{"formula": "4H-SiC", "case": "nearest-neighbor C_i–C_Si pair, polytype 4H, quasicubic (k) Si lattice site, defect charge +1, total spin 1/2, point group ≈ Cs", "xc": "DD-PBE0 on HSE06 geometries", "net spin on all the C atoms [electrons]": 0.80, "net spin on all the Si atoms [electrons]": 0.20}